HfNbAu6 (C2/m) by r²SCAN → wavelength at the reflectance minimum 410 nm, minimum reflectance of the dip 40 %